Relaxed structures from a DFT study of C substituting for Si at the Σ5 (210)[001] symmetric tilt grain boundary in diamond-cubic Si

They can include metastable forms and reference structures, such as a clean host or a free molecule. Learned potentials proposed many of the starting structures, and made any amorphous part.

A periodic cell (CSi143), relaxed in r2SCAN:
144
Lattice="8.1664 6.0868 0 -8.1664 6.0868 0 0 0 29.2771" pbc="T T T"
Si -2.723 2.879 0.021
Si 0.004 8.968 0.018
Si 2.736 2.864 0.088
Si -0.916 4.259 0.793
Si 4.554 4.269 0.807
Si 1.813 10.352 0.782
Si -7.689 6.148 1.149
Si -2.251 6.149 1.134
Si 3.199 6.145 1.132
Si -0.972 7.952 1.882
Si 4.472 7.95 1.889
Si 1.732 1.848 1.97
Si 0.345 3.635 2.64
Si -2.315 9.727 2.635
Si 3.097 9.716 2.608
Si -3.662 5.498 2.99
Si 1.772 5.497 2.975
Si 7.263 5.517 3.03
Si 0.415 7.298 3.663
Si 5.865 7.308 3.679
Si -5.025 7.27 3.775
Si -0.998 3.022 4.447
Si -3.714 9.138 4.391
Si 1.726 9.117 4.387
Si -2.399 4.912 4.921
Si 3.097 4.931 4.863
Si 0.423 10.987 4.933
Si -0.976 6.694 5.479
Si 4.473 6.754 5.508
Si -6.235 6.599 5.76
Si 0.455 2.367 6.197
Si -2.393 8.44 6.185
Si 3.115 8.599 6.192
Si 1.736 4.285 6.681
Si -1.02 10.329 6.692
Si -3.896 4.543 6.768
C -5.066 6.087 7.319
Si 0.365 6.087 7.319
Si 5.821 6.087 7.319
Si -1.019 1.846 7.946
Si -3.896 7.631 7.869
Si 1.736 7.889 7.957
Si 3.115 3.575 8.445
Si 0.455 9.807 8.44
Si -2.392 3.734 8.453
Si -6.235 5.575 8.878
Si 4.473 5.42 9.13
Si -0.976 5.48 9.159
Si 0.424 1.187 9.704
Si -2.399 7.263 9.716
Si 3.097 7.244 9.774
Si -3.714 3.037 10.246
Si -0.998 9.152 10.191
Si 1.727 3.057 10.251
Si -5.025 4.904 10.863
Si 0.416 4.876 10.975
Si 5.865 4.867 10.958
Si -3.661 6.676 11.647
Si 7.263 6.657 11.608
Si 1.773 6.678 11.662
Si -2.314 2.447 12.003
Si 3.098 2.458 12.029
Si 0.346 8.54 11.997
Si 4.473 4.224 12.749
Si 1.733 10.326 12.667
Si -0.972 4.222 12.755
Si -7.688 6.026 13.488
Si -2.25 6.026 13.503
Si 3.2 6.029 13.505
Si -0.915 7.915 13.845
Si 4.555 7.905 13.83
Si 1.813 1.823 13.856
Si 2.736 9.311 14.549
Si 0.005 3.206 14.62
Si -2.722 9.296 14.617
Si -1.807 1.826 15.375
Si -4.531 7.915 15.38
Si 0.924 7.933 15.351
Si -3.192 6.033 15.727
Si 2.252 6.043 15.725
Si 7.696 6.028 15.717
Si -4.479 4.228 16.453
Si 0.976 4.239 16.482
Si -1.747 10.318 16.482
Si -3.102 2.469 17.193
Si 2.349 2.471 17.204
Si -0.363 8.557 17.19
Si -7.22 6.684 17.573
Si -1.769 6.686 17.574
Si 3.668 6.684 17.579
Si -5.86 4.876 18.262
Si -0.417 4.879 18.274
Si 5.027 4.878 18.274
Si -1.741 3.06 18.987
Si 3.708 3.058 18.995
Si 0.987 9.146 18.989
Si -0.38 1.195 19.46
Si -3.096 7.282 19.462
Si 2.344 7.281 19.465
Si -4.482 5.483 20.101
Si 0.961 5.483 20.108
Si 6.405 5.484 20.107
Si -3.126 3.671 20.783
Si 2.319 3.671 20.786
Si -0.403 9.758 20.783
Si 0.969 1.805 21.309
Si -1.752 7.892 21.311
Si 3.692 7.892 21.309
Si -5.825 6.087 21.957
Si -0.381 6.087 21.957
Si 5.062 6.087 21.957
Si -1.752 4.282 22.604
Si 3.692 4.283 22.606
Si 0.968 10.37 22.606
Si -0.403 2.416 23.132
Si -3.126 8.503 23.132
Si 2.318 8.504 23.129
Si -4.483 6.691 23.814
Si 0.961 6.691 23.807
Si 6.405 6.691 23.808
Si -3.097 4.892 24.452
Si 2.343 4.893 24.45
Si -0.381 10.979 24.454
Si 0.986 3.029 24.925
Si -1.742 9.115 24.927
Si 3.708 9.117 24.92
Si -0.418 7.295 25.64
Si 5.026 7.296 25.641
Si -5.86 7.298 25.653
Si -7.221 5.491 26.342
Si -1.77 5.489 26.341
Si 3.667 5.491 26.336
Si -0.364 3.617 26.725
Si -3.103 9.706 26.721
Si 2.348 9.703 26.711
Si -1.748 1.856 27.433
Si 0.975 7.936 27.433
Si -4.48 7.947 27.462
Si -3.193 6.142 28.187
Si 2.251 6.131 28.189
Si 7.696 6.147 28.198
Si -4.532 4.26 28.534
Si -1.808 10.349 28.54
Si 0.923 4.241 28.564

A periodic cell (CSi143), relaxed in r2SCAN:
144
Lattice="8.1664 6.0868 0 -8.1664 6.0868 0 0 0 29.2771" pbc="T T T"
Si -2.724 2.877 0.018
Si 2.726 2.874 0.033
Si -0.001 8.963 0.034
Si 4.53 4.248 0.842
Si -0.912 4.259 0.778
Si 1.814 10.346 0.783
Si -7.693 6.138 1.142
Si -2.248 6.144 1.132
Si 3.185 6.143 1.149
Si 1.745 1.857 1.892
Si -0.972 7.942 1.902
Si 4.474 7.943 1.886
Si 0.374 3.626 2.604
Si 3.101 9.711 2.607
Si -2.329 9.693 2.679
Si -3.668 5.501 2.981
Si 1.754 5.507 3.004
Si 7.245 5.494 3.016
Si -5.035 7.299 3.682
Si 0.384 7.315 3.723
Si 5.871 7.3 3.673
Si -0.982 3.033 4.386
Si 1.738 9.124 4.396
Si -3.711 9.093 4.474
Si -2.334 4.896 4.855
Si 3.112 4.909 4.86
Si 0.391 10.969 4.92
Si 4.488 6.726 5.504
Si -6.349 6.708 5.564
Si -1.002 6.695 5.57
Si 0.42 2.418 6.16
Si 3.138 8.565 6.186
Si -2.497 8.415 6.409
Si 1.834 4.22 6.709
Si -3.682 4.378 6.712
Si -1.028 10.312 6.719
Si 0.435 6.046 7.336
Si 5.84 6.088 7.33
Si -4.851 6.352 7.415
C -3.681 7.904 7.949
Si -0.955 1.803 7.969
Si 1.756 7.895 7.966
Si 3.328 3.408 8.407
Si -2.302 3.67 8.475
Si 0.455 9.805 8.466
Si 4.492 5.389 9.126
Si -1.018 5.542 9.111
Si -6.328 5.552 9.126
Si -2.506 7.393 9.503
Si 0.394 1.194 9.804
Si 3.109 7.22 9.772
Si -3.704 3.023 10.239
Si 1.779 3.048 10.187
Si -1.019 9.152 10.184
Si 0.418 4.898 10.908
Si -5.019 4.863 10.957
Si 5.873 4.881 10.971
Si -3.673 6.721 11.537
Si 1.771 6.677 11.655
Si 7.224 6.683 11.674
Si -2.344 2.465 12.032
Si 3.078 2.473 12.023
Si 0.336 8.534 11.991
Si -0.955 4.231 12.719
Si 4.469 4.227 12.748
Si 1.724 10.307 12.724
Si -2.244 6.054 13.419
Si -7.695 6.027 13.512
Si 3.19 6.028 13.505
Si -0.916 7.921 13.844
Si 1.804 1.829 13.852
Si 4.526 7.915 13.852
Si -0.009 3.216 14.608
Si -2.728 9.299 14.615
Si 2.705 9.291 14.597
Si -1.817 1.831 15.374
Si -4.537 7.916 15.37
Si 0.903 7.91 15.369
Si -3.198 6.027 15.674
Si 2.241 6.028 15.726
Si 7.686 6.033 15.731
Si -4.481 4.235 16.459
Si 0.967 4.226 16.48
Si -1.756 10.317 16.483
Si -3.109 2.471 17.195
Si 2.342 2.461 17.2
Si -0.382 8.549 17.197
Si -7.229 6.68 17.58
Si -1.788 6.675 17.553
Si 3.66 6.683 17.575
Si -5.866 4.876 18.264
Si -0.429 4.876 18.268
Si 5.016 4.876 18.273
Si -1.749 3.057 18.989
Si 3.699 3.054 18.992
Si 0.979 9.141 18.987
Si -0.39 1.193 19.463
Si -3.107 7.275 19.452
Si 2.336 7.278 19.463
Si -4.492 5.481 20.102
Si 0.95 5.481 20.103
Si 6.396 5.481 20.105
Si -3.135 3.67 20.783
Si 2.309 3.669 20.783
Si -0.411 9.755 20.78
Si 0.959 1.803 21.307
Si -1.761 7.889 21.304
Si 3.683 7.89 21.308
Si -5.834 6.086 21.954
Si -0.39 6.086 21.956
Si 5.054 6.085 21.956
Si -1.761 4.282 22.603
Si 3.683 4.281 22.603
Si 0.961 10.368 22.603
Si -0.412 2.416 23.128
Si -3.133 8.503 23.13
Si 2.311 8.502 23.128
Si -4.492 6.69 23.807
Si 0.954 6.691 23.807
Si 6.397 6.689 23.805
Si -3.107 4.893 24.449
Si -0.386 10.98 24.45
Si 2.338 4.893 24.45
Si 0.979 3.029 24.918
Si -1.744 9.117 24.926
Si 3.7 9.116 24.92
Si -5.871 7.296 25.643
Si -0.422 7.296 25.643
Si 5.021 7.296 25.639
Si -7.23 5.489 26.34
Si -1.779 5.49 26.335
Si 3.664 5.492 26.338
Si -0.376 3.617 26.712
Si -3.101 9.71 26.724
Si 2.341 9.706 26.712
Si -1.751 1.852 27.431
Si -4.476 7.944 27.435
Si 0.968 7.941 27.439
Si -3.196 6.144 28.185
Si 2.25 6.14 28.194
Si 7.682 6.134 28.198
Si -4.533 4.259 28.533
Si 0.915 4.254 28.537
Si -1.825 10.339 28.566

A periodic cell (CSi143), relaxed in r2SCAN:
144
Lattice="8.1664 6.0868 0 -8.1664 6.0868 0 0 0 29.2771" pbc="T T T"
Si -2.729 2.871 0.03
Si 2.718 2.876 0.023
Si -0.015 8.97 0.04
Si -0.917 4.258 0.785
Si 4.53 4.253 0.794
Si 1.806 10.346 0.786
Si -7.697 6.146 1.133
Si -2.249 6.146 1.125
Si 3.202 6.119 1.219
Si 1.748 1.86 1.89
Si 4.49 7.943 1.919
Si -0.997 7.954 1.913
Si 0.357 3.614 2.615
Si -2.384 9.727 2.647
Si 3.101 9.709 2.605
Si -3.663 5.491 2.964
Si 7.216 5.497 2.983
Si 1.772 5.453 3.101
Si -5.014 7.293 3.666
Si 0.426 7.311 3.68
Si 5.863 7.276 3.73
Si 1.741 9.151 4.398
Si -0.942 3.039 4.45
Si -3.739 9.109 4.453
Si -2.327 4.893 4.834
Si 0.388 11.041 4.865
Si 2.94 4.781 5.135
Si -0.883 6.622 5.511
Si 4.427 6.632 5.527
Si -6.395 6.785 5.511
Si 0.606 2.679 6.231
Si -2.266 8.456 6.171
Si 3.143 8.504 6.162
Si -3.676 4.285 6.669
C 1.764 4.271 6.689
Si -0.966 10.367 6.671
Si 0.594 5.823 7.223
Si -5.048 6.087 7.308
Si 5.88 6.128 7.302
Si -0.888 1.868 7.929
Si 1.763 7.796 7.926
Si -3.749 7.95 7.919
Si 2.947 3.759 8.229
Si -2.302 3.67 8.478
Si 0.416 9.696 8.452
Si -6.4 5.448 9.133
Si -0.905 5.467 9.074
Si 4.442 5.48 9.068
Si -2.332 7.293 9.718
Si 0.39 1.179 9.778
Si 3.111 7.278 9.783
Si 1.733 3.082 10.164
Si -0.984 9.138 10.241
Si -3.704 3.055 10.252
Si 5.828 4.86 10.915
Si -5.018 4.874 10.965
Si 0.409 4.875 10.956
Si -3.644 6.681 11.622
Si 7.197 6.668 11.634
Si 1.776 6.674 11.657
Si -2.349 2.461 12.034
Si 3.115 2.482 11.96
Si 0.378 8.55 12.031
Si -0.978 4.231 12.746
Si 4.472 4.233 12.736
Si 1.751 10.319 12.751
Si -7.705 6.032 13.489
Si -2.25 6.037 13.496
Si 3.195 6.031 13.506
Si 1.807 1.84 13.796
Si -0.91 7.916 13.855
Si 4.531 7.915 13.86
Si 0.003 3.213 14.605
Si -2.724 9.299 14.604
Si 2.719 9.298 14.62
Si -4.548 7.923 15.349
Si -1.808 1.834 15.378
Si 0.91 7.916 15.382
Si -3.208 6.041 15.717
Si 2.247 6.031 15.729
Si 7.692 6.035 15.721
Si -4.475 4.236 16.483
Si 0.966 4.231 16.48
Si -1.755 10.321 16.476
Si -3.099 2.471 17.203
Si 2.342 2.465 17.191
Si -0.382 8.556 17.203
Si -7.226 6.683 17.577
Si -1.787 6.686 17.574
Si 3.664 6.685 17.58
Si -5.869 4.879 18.276
Si -0.428 4.879 18.272
Si 5.021 4.879 18.273
Si -1.745 3.059 18.997
Si 3.699 3.058 18.988
Si 0.977 9.146 18.995
Si -0.385 1.195 19.464
Si -3.109 7.282 19.465
Si 2.336 7.282 19.466
Si -4.492 5.485 20.11
Si 0.951 5.485 20.108
Si 6.397 5.484 20.108
Si -3.135 3.672 20.788
Si 2.311 3.672 20.785
Si -0.412 9.759 20.787
Si 0.961 1.806 21.311
Si -1.761 7.894 21.312
Si 3.683 7.893 21.312
Si -5.835 6.09 21.959
Si -0.391 6.089 21.961
Si 5.054 6.089 21.959
Si -1.763 4.284 22.607
Si 3.683 4.286 22.611
Si 0.961 10.372 22.607
Si -0.413 2.419 23.132
Si -3.133 8.506 23.134
Si 2.31 8.505 23.132
Si -4.492 6.693 23.81
Si 0.953 6.694 23.813
Si 6.395 6.693 23.812
Si -3.111 4.894 24.452
Si 2.337 4.899 24.463
Si -0.386 10.983 24.452
Si 0.977 3.033 24.923
Si -1.743 9.12 24.927
Si 3.696 9.117 24.925
Si -5.871 7.298 25.642
Si 5.016 7.298 25.647
Si -0.422 7.299 25.651
Si -7.228 5.491 26.339
Si -1.783 5.494 26.335
Si 3.658 5.499 26.362
Si -0.379 3.627 26.715
Si -3.103 9.712 26.718
Si 2.337 9.703 26.72
Si -1.754 1.862 27.435
Si -4.477 7.944 27.432
Si 0.965 7.939 27.456
Si -3.201 6.141 28.184
Si 2.247 6.147 28.241
Si 7.687 6.146 28.189
Si -4.537 4.256 28.54
Si 0.908 4.259 28.545
Si -1.817 10.351 28.545

A periodic cell (CSi143), relaxed in r2SCAN:
144
Lattice="8.1664 6.0868 0 -8.1664 6.0868 0 0 0 29.2771" pbc="T T T"
Si -2.724 2.87 0.041
Si 2.725 2.881 0.029
Si -0.003 8.961 0.022
Si 4.535 4.264 0.78
Si 1.809 10.344 0.786
Si -0.932 4.238 0.86
Si -7.691 6.146 1.134
Si -2.272 6.138 1.168
Si 3.218 6.154 1.159
Si 1.766 1.852 1.893
Si -0.979 7.941 1.887
Si 4.504 7.959 1.935
Si -2.35 9.706 2.599
Si 3.095 9.711 2.614
Si 0.388 3.593 2.682
Si -3.677 5.476 3.041
Si 1.769 5.505 2.979
Si 7.21 5.492 2.972
Si -5.082 7.308 3.742
Si 0.417 7.329 3.679
Si 5.904 7.299 3.739
Si -3.722 9.116 4.374
Si 1.724 9.179 4.403
Si -0.801 2.938 4.61
Si -2.278 4.829 4.879
Si 3.021 4.828 4.871
Si 0.366 11.076 4.873
Si -0.973 6.69 5.485
Si 4.432 6.65 5.492
Si -6.616 6.953 5.579
C 0.386 2.424 6.131
Si -2.333 8.499 6.155
Si 3.123 8.504 6.153
Si 1.546 4.014 6.59
Si -3.74 4.325 6.649
Si -0.987 10.367 6.663
Si 0.373 5.99 7.283
Si 5.883 6.145 7.27
Si -5.135 6.15 7.285
Si -0.799 1.91 7.671
Si 1.745 7.827 7.934
Si -3.706 7.888 7.965
Si -2.281 3.672 8.395
Si 3.081 3.656 8.4
Si 0.402 9.721 8.454
Si -6.41 5.465 9.133
Si -0.971 5.482 9.145
Si 4.48 5.499 9.081
Si 0.386 1.227 9.662
Si -2.346 7.278 9.793
Si 3.105 7.272 9.776
Si -3.67 3.035 10.201
Si 1.755 3.057 10.239
Si -0.988 9.139 10.247
Si -4.999 4.863 10.939
Si 5.845 4.875 10.928
Si 0.422 4.869 10.961
Si 7.213 6.7 11.569
Si -3.667 6.675 11.668
Si 1.779 6.676 11.659
Si -2.345 2.468 12.018
Si 3.104 2.467 12.033
Si 0.379 8.55 12.031
Si 4.478 4.236 12.745
Si 1.765 10.313 12.732
Si -0.969 4.228 12.751
Si -7.691 6.041 13.448
Si -2.243 6.029 13.513
Si 3.198 6.032 13.509
Si 4.535 7.919 13.848
Si 1.809 1.832 13.851
Si -0.907 7.916 13.859
Si 0.001 3.212 14.62
Si -2.72 9.298 14.614
Si 2.725 9.304 14.614
Si -1.811 1.831 15.374
Si -4.532 7.915 15.376
Si 0.917 7.92 15.382
Si -3.191 6.034 15.735
Si 2.252 6.035 15.733
Si 7.696 6.032 15.695
Si -4.468 4.232 16.486
Si 0.975 4.234 16.487
Si -1.745 10.323 16.478
Si -3.094 2.466 17.206
Si 2.35 2.468 17.204
Si -0.372 8.559 17.206
Si -7.222 6.682 17.567
Si -1.773 6.686 17.584
Si 3.669 6.683 17.585
Si -5.863 4.88 18.276
Si -0.417 4.879 18.28
Si 5.03 4.879 18.276
Si -1.736 3.058 18.999
Si 3.709 3.058 18.997
Si 0.986 9.146 18.999
Si -0.377 1.194 19.465
Si -3.1 7.282 19.47
Si 2.344 7.282 19.47
Si -4.484 5.485 20.111
Si 0.961 5.484 20.113
Si 6.406 5.484 20.112
Si -3.126 3.671 20.791
Si 2.32 3.672 20.79
Si -0.403 9.759 20.79
Si 0.969 1.806 21.317
Si -1.752 7.892 21.314
Si 3.691 7.892 21.315
Si -5.826 6.088 21.962
Si -0.382 6.087 21.962
Si 5.063 6.088 21.964
Si -1.753 4.284 22.612
Si 3.692 4.283 22.612
Si 0.97 10.37 22.609
Si -0.403 2.42 23.143
Si -3.125 8.504 23.134
Si 2.318 8.503 23.134
Si -4.484 6.692 23.813
Si 0.959 6.691 23.813
Si 6.404 6.692 23.817
Si -3.101 4.895 24.459
Si 2.343 4.895 24.459
Si -0.378 10.981 24.454
Si 0.983 3.035 24.943
Si -1.736 9.117 24.924
Si 3.708 9.116 24.924
Si -5.861 7.297 25.647
Si -0.419 7.295 25.646
Si 5.024 7.297 25.652
Si -7.218 5.491 26.339
Si -1.779 5.494 26.349
Si 3.663 5.491 26.35
Si -0.374 3.63 26.743
Si -3.098 9.706 26.714
Si 2.349 9.704 26.715
Si -1.749 1.859 27.445
Si -4.469 7.941 27.441
Si 0.976 7.94 27.437
Si -3.196 6.137 28.206
Si 2.25 6.144 28.213
Si 7.697 6.143 28.188
Si -4.532 4.25 28.544
Si -1.808 10.348 28.535
Si 0.898 4.265 28.591

A periodic cell (CSi143), relaxed in r2SCAN:
144
Lattice="8.1664 6.0868 0 -8.1664 6.0868 0 0 0 29.2771" pbc="T T T"
Si -2.719 2.87 0.023
Si 2.723 2.875 0.018
Si 0.002 8.963 0.024
Si -0.91 4.255 0.79
Si 4.531 4.256 0.787
Si 1.815 10.346 0.779
Si -7.688 6.145 1.125
Si -2.246 6.142 1.128
Si 3.197 6.134 1.19
Si 1.753 1.86 1.887
Si -0.966 7.938 1.893
Si 4.487 7.949 1.905
Si 0.377 3.62 2.619
Si -2.34 9.707 2.605
Si 3.101 9.711 2.606
Si -3.665 5.499 2.979
Si 7.222 5.5 2.969
Si 1.769 5.474 3.069
Si -5.022 7.306 3.676
Si 0.4 7.3 3.709
Si 5.889 7.312 3.699
Si -0.948 3.053 4.437
Si -3.689 9.117 4.399
Si 1.734 9.123 4.39
Si 0.376 10.984 4.845
Si -2.339 4.903 4.862
Si 3.109 4.861 4.975
Si -6.416 6.693 5.493
Si 4.479 6.71 5.505
Si -0.964 6.676 5.557
Si 0.441 2.416 6.242
Si -2.363 8.519 6.238
Si 3.124 8.541 6.183
Si -3.7 4.348 6.704
Si -0.984 10.374 6.673
Si 1.923 4.178 6.967
Si 0.439 6.03 7.368
Si 5.754 6.025 7.353
Si -5.071 6.185 7.355
Si -1.017 1.763 7.988
Si 1.735 7.895 7.975
Si -3.898 8.161 8.048
Si -2.321 3.671 8.485
C 3.108 3.664 8.506
Si 0.39 9.763 8.483
Si 4.272 5.222 9.059
Si -1.012 5.525 9.145
Si -6.417 5.485 9.152
Si 0.444 1.259 9.759
Si 3.088 7.186 9.765
Si -2.423 7.347 9.767
Si 1.922 3.15 10.028
Si -3.72 2.996 10.235
Si -0.999 9.146 10.264
Si 0.46 4.876 10.898
Si 5.807 4.867 10.895
Si -5.027 4.845 10.958
Si 7.212 6.699 11.597
Si -3.675 6.67 11.658
Si 1.767 6.682 11.665
Si -2.349 2.464 12.024
Si 3.111 2.495 11.955
Si 0.373 8.556 12.039
Si -0.94 4.215 12.703
Si 4.489 4.236 12.744
Si 1.744 10.32 12.751
Si -7.716 6.037 13.47
Si -2.225 6.02 13.479
Si 3.198 6.029 13.504
Si 1.791 1.85 13.778
Si -0.909 7.911 13.858
Si 4.532 7.918 13.852
Si -0.002 3.217 14.597
Si -2.72 9.293 14.609
Si 2.719 9.3 14.616
Si -4.546 7.909 15.323
Si -1.81 1.837 15.37
Si 0.914 7.914 15.38
Si -3.194 6.03 15.701
Si 2.253 6.032 15.726
Si 7.692 6.038 15.709
Si -4.468 4.234 16.478
Si 0.974 4.229 16.47
Si -1.747 10.32 16.474
Si -3.094 2.47 17.2
Si 2.349 2.457 17.172
Si -0.375 8.556 17.201
Si -7.223 6.68 17.566
Si -1.781 6.683 17.565
Si 3.671 6.684 17.576
Si -5.863 4.879 18.268
Si -0.42 4.877 18.263
Si 5.028 4.877 18.268
Si -1.736 3.058 18.991
Si 3.706 3.052 18.972
Si 0.986 9.144 18.99
Si -0.379 1.192 19.456
Si -3.101 7.279 19.456
Si 2.344 7.28 19.461
Si -4.485 5.483 20.102
Si 0.96 5.482 20.098
Si 6.405 5.481 20.102
Si -3.127 3.67 20.781
Si 2.319 3.667 20.771
Si -0.403 9.757 20.781
Si 0.969 1.803 21.303
Si -1.753 7.89 21.302
Si 3.692 7.89 21.306
Si -5.826 6.086 21.952
Si -0.381 6.085 21.951
Si 5.063 6.086 21.953
Si -1.753 4.282 22.6
Si 3.691 4.281 22.598
Si 0.97 10.368 22.601
Si -0.404 2.416 23.124
Si -3.124 8.502 23.124
Si 2.319 8.502 23.125
Si -4.483 6.69 23.802
Si 0.961 6.689 23.803
Si 6.404 6.689 23.804
Si -3.101 4.892 24.445
Si -0.378 10.979 24.445
Si 2.345 4.894 24.45
Si 0.986 3.029 24.916
Si -1.736 9.115 24.918
Si 3.708 9.114 24.916
Si -5.862 7.295 25.635
Si -0.414 7.295 25.639
Si 5.025 7.294 25.639
Si -7.218 5.488 26.33
Si -1.775 5.491 26.33
Si 3.666 5.492 26.348
Si -0.372 3.622 26.709
Si -3.095 9.706 26.71
Si 2.35 9.702 26.709
Si -1.746 1.856 27.428
Si -4.47 7.941 27.428
Si 0.977 7.938 27.437
Si -3.192 6.139 28.182
Si 2.252 6.142 28.22
Si 7.697 6.14 28.18
Si -4.527 4.254 28.533
Si 0.911 4.256 28.54
Si -1.81 10.346 28.538

A periodic cell (CSi143), relaxed in r2SCAN:
144
Lattice="8.1664 6.0868 0 -8.1664 6.0868 0 0 0 29.2771" pbc="T T T"
Si -2.722 2.868 -0.003
Si 2.721 2.868 0.001
Si -0.001 8.948 -0.001
Si -0.91 4.249 0.763
Si 4.532 4.249 0.767
Si 1.814 10.333 0.759
Si -7.69 6.131 1.11
Si -2.245 6.134 1.115
Si 3.195 6.136 1.111
Si 1.753 1.847 1.87
Si -0.967 7.933 1.881
Si 4.475 7.936 1.866
Si 0.379 3.613 2.589
Si -2.345 9.701 2.596
Si 3.104 9.702 2.589
Si -3.658 5.487 2.971
Si 1.781 5.485 2.969
Si 7.227 5.485 2.964
Si -5.017 7.293 3.662
Si 0.426 7.287 3.684
Si 5.87 7.292 3.656
Si -0.978 3.025 4.381
Si -3.7 9.111 4.393
Si 1.75 9.114 4.385
Si 0.39 10.978 4.849
Si -2.328 4.892 4.86
Si 3.104 4.891 4.859
Si -6.394 6.689 5.494
Si -0.943 6.68 5.535
Si 4.493 6.689 5.488
Si 0.414 2.415 6.17
Si -2.306 8.498 6.185
Si 3.144 8.504 6.175
Si -3.671 4.284 6.706
Si 1.755 4.282 6.707
Si -0.957 10.368 6.693
Si -5.047 6.087 7.341
Si 5.839 6.088 7.333
Si 0.393 6.078 7.413
Si -0.957 1.803 7.987
Si -3.677 7.884 8.007
Si 1.78 7.896 8.001
Si -2.289 3.678 8.527
Si 3.136 3.667 8.514
Si 0.42 9.757 8.508
Si -6.389 5.484 9.187
Si 4.49 5.485 9.173
Si -0.943 5.464 9.301
Si 0.392 1.193 9.827
Si 3.138 7.297 9.842
Si -2.352 7.279 9.877
Si -3.659 3.077 10.325
Si 1.754 3.054 10.307
Si -0.972 9.139 10.292
Si -5.005 4.884 11.017
Si 5.863 4.863 10.989
Si 0.458 4.839 11.165
Si 1.815 6.708 11.724
Si 7.214 6.662 11.69
Si -3.667 6.667 11.784
Si -2.267 2.49 12.103
Si 0.386 8.574 12.088
Si 3.031 2.478 12.156
Si 4.462 4.238 12.772
Si 1.769 10.347 12.805
Si -0.806 4.077 13.083
Si -7.704 6.06 13.537
Si 3.265 6.078 13.542
Si -2.179 5.955 13.603
Si -0.923 7.909 13.891
Si 4.625 7.953 13.922
Si 1.558 1.997 13.95
C -0.001 3.156 14.638
Si -2.754 9.293 14.631
Si 2.753 9.293 14.645
Si -1.559 1.997 15.326
Si 0.922 7.909 15.385
Si -4.627 7.953 15.353
Si 2.178 5.955 15.673
Si -3.266 6.078 15.734
Si 7.703 6.06 15.739
Si 0.805 4.077 16.193
Si -4.463 4.238 16.503
Si -1.77 10.347 16.471
Si -3.032 2.479 17.12
Si 2.266 2.49 17.173
Si -0.387 8.574 17.188
Si 3.666 6.667 17.492
Si -7.215 6.662 17.586
Si -1.816 6.708 17.552
Si -0.459 4.839 18.11
Si -5.864 4.863 18.287
Si 5.005 4.884 18.259
Si -1.755 3.054 18.968
Si 3.658 3.076 18.951
Si 0.972 9.139 18.984
Si -0.393 1.193 19.449
Si -3.139 7.297 19.434
Si 2.351 7.279 19.399
Si 0.943 5.464 19.975
Si -4.491 5.485 20.103
Si 6.388 5.484 20.089
Si 2.288 3.678 20.749
Si -3.137 3.666 20.762
Si -0.421 9.757 20.767
Si 0.956 1.803 21.288
Si -1.781 7.896 21.275
Si 3.676 7.885 21.269
Si -5.84 6.088 21.943
Si -0.394 6.078 21.862
Si 5.046 6.086 21.934
Si -1.756 4.282 22.568
Si 3.67 4.284 22.57
Si 0.956 10.368 22.583
Si -0.415 2.414 23.106
Si -3.145 8.504 23.101
Si 2.305 8.498 23.091
Si 0.942 6.68 23.741
Si -4.494 6.689 23.788
Si 6.393 6.689 23.782
Si -3.105 4.891 24.417
Si 2.327 4.892 24.416
Si -0.391 10.977 24.427
Si 0.977 3.025 24.895
Si -1.751 9.114 24.891
Si 3.699 9.111 24.883
Si -5.871 7.292 25.619
Si -0.427 7.287 25.592
Si 5.016 7.293 25.614
Si -7.228 5.485 26.312
Si -1.782 5.485 26.307
Si 3.657 5.487 26.305
Si -0.38 3.613 26.687
Si -3.105 9.702 26.686
Si 2.344 9.701 26.68
Si -1.754 1.847 27.406
Si -4.476 7.936 27.41
Si 0.966 7.933 27.395
Si -3.196 6.136 28.164
Si 2.244 6.134 28.161
Si 7.689 6.131 28.165
Si -4.533 4.249 28.509
Si 0.91 4.249 28.513
Si -1.815 10.333 28.516
